Calculated properties

melt-quenched amorphous Si<sub>0.51</sub>C<sub>0.24</sub>H<sub>0.13</sub>N<sub>0.12</sub> (2.488 g/cc) was studied in r2SCAN with HSE06's shift (remark: a learned potential made the glass; this method failed a lab check: refractive index), where its refractive index at 633 nm equals 2.906.
Within r2SCAN with HSE06's shift, melt-quenched amorphous Zn<sub>0.72</sub>Al<sub>0.28</sub>O<sub>1.14</sub> (remark: a learned potential made the glass) is found to have a refractive index at 633 nm of 1.871.